compound, space group, case, functional, remark, result
Ir3La2MgGe4, P-4m2, "Cd_{Mg}, 1 in 4", r2SCAN, -, a-axis length 4.336 angstrom; unit cell dimension c 10.37 angstrom; ⟨d⟩ from the doped site to its 4 NNs 2.653 angstrom; change in cell volume per atom 0.207 %
Y2O3, -, "thin film exposing the (001) face, about 13 Å thick, with Lu for the outermost Y", HISS, -, electron affinity (EA) 1.34 eV
ZrSe3, P21/m, "Al_{Se} (site 2 of 3), 1 in 24", r2SCAN+D3(BJ), -, a-axis length 5.288 angstrom; lattice parameter b 3.759 angstrom; unit cell dimension c 9.363 angstrom; mean dopant–nearest-neighbour distance 2.353 angstrom; change in cell volume per atom -3.136 %
InSb-IV, Cmcm, "Ru substituting for In (site 1 of 2), 1 in 12", r2SCAN, doubtful, substitution energy E_sub 1.52 eV
Y2Ge3(0 0 1) slab, Immm, 12.5 Å film, optB88-vdW, -, workfunction 1.60 eV
Zn3Cd3Se2Te4, P3m1, "In_{Zn} (site 2 of 3), 1 in 9", r2SCAN, "doubtful: the k-mesh, or the interpolation on it, may be too coarse", substitution energy E_sub 0.99 eV
ZnAg2CaF8, C2/m, "neutral V_{Ag}, 24-atom cell, from the pure elements", PBEsol, -, E_form 2.15 eV
Ni3Co2V4, Fmm2, -, PBEsol, -, mean atomic volume 11.3 Å³ per atom
BaZnSn, P63/mmc, "Ga substituting for Zn, 1 in 8", r2SCAN+SOC, -, substitution energy E_sub -0.07 eV
ordered NbAs0.375P0.625, Pmm2, -, HSEsol, -, density of states within about 0.4 eV of the Fermi energy 0.164 states/eV per atom
ilmenite-type ZnSnO3, R-3, "(10-11) surface, 4.4 Å film", PBEsol, -, γ_surf 1.61 J/m^2
L12 Rh3Nb, -, "Cu_{Rh}, 8.33% Cu", LDA, -, density of states within about 0.4 eV of the Fermi energy 0.653 states/eV per atom
AuPtW(1 1 0) slab, P4/nmm, 9.8 Å film, optB88-vdW, -, workfunction 5.22 eV
trigonal NbLiO3, -, "Ir_{Nb}, 1 in 8", r2SCAN+D3(BJ), -, total spin magnetic moment of the cell 2 Bohr magnetons; maximum atom-resolved spin moment 0.926 Bohr magnetons
PtIr5(1 0 0) slab, Cmmm, 7.7 Å film, r2SCAN, doubtful, density of states within about 0.2 eV of the Fermi energy 1.350 states/eV per atom
MgTl2SiTe4, I-42m, "(100) surface, 4.2 Å film", HISS, -, electron affinity (EA) 4.39 eV
YTe2, P4/nmm, -, PBEsol, -, mean atomic volume 28.0 Å³ per atom
Zr2MnIn2S6, C2/m, "Pb_{In}, 1 in 6", r2SCAN+rVV10, not the ground state; doubtful: it includes the strain energy of another functional's geometry, substitution energy E_sub 0.37 eV
In2Sc3YN6, C2, -, PET-OMat-S (machine-learned potential), -, B_0 174 GPa
Mg6STe3Se2, C2/m, -, N12, -, mean atomic volume 22.2 Å³ per atom
Hf4NiSn, P4/mcc, -, SevenNet-0 (machine-learned potential), -, mean atomic volume 20.5 Å³ per atom
BaCa3Pd, Pm-3m, "neutral B interstitial, 40-atom cell, from the pure elements", r2SCAN, -, E_form 1.45 eV
Pd2ZrBaSb2(11-20) slab, P-3m1, 4.6 Å film, r2SCAN, -, ionization energy 4.10 eV
SnPb3SeTe3, Pmm2, -, mBEEF, -, theoretical largest gap near E_F 0.515 eV; theoretical E_LUMO − E_HOMO 0.515 eV
IrY2Si(0 1 0) slab, Amm2, 10.3 Å film, HSE12, doubtful: it includes the strain energy of another functional's geometry, γ_surf 1.43 J/m^2
AlHg2KS4(0 1 0) slab, I222, 11.2 Å film, LDA, doubtful: it includes the strain energy of another functional's geometry, γ_surf 0.26 J/m^2
In3GaP3Sb, Amm2, "neutral P-on-Ga antisite, 32-atom cell, from the pure elements", MACE-MPA-0 (machine-learned potential), -, E_form 1.42 eV
GaAlInSe3, Cm, -, PET-OMAD-S+D3(BJ) (machine-learned potential), -, formation enthalpy -0.50 eV atom⁻¹
ScInGe2O7, C2, "Y substituting for Sc, 1 in 4", HSE06, -, theoretical largest gap near E_F 4.798 eV; theoretical E_LUMO − E_HOMO 4.798 eV
AlGaBeSe4, I-4, -, r2SCAN, -, a-axis length 5.427 angstrom; unit cell dimension c 10.70 angstrom
BiAgCs2, Cmcm, -, PET-OMAD-S (machine-learned potential), -, mean atomic volume 42.0 Å³ per atom
SnPd2P, Pnma, -, optB88-vdW, -, density of states within about 0.4 eV of the Fermi energy 0.314 states/eV per atom